Computed values

Task: estimate the r²SCAN result for PdCoGe2Si2 (R3m).
Answer: volume 15.1 Å³ per atom

Q: What does PBEsol give for Al8Rh2NiCoIr2 (Imm2)?
A: The volume is 14.1 Å³ per atom.